- SrMg5Pd2 [Immm]: DFT-r2SCAN elastic constant C44 15.0 GPa, elastic constant C55 26.1 GPa, elastic constant C66 30.0 GPa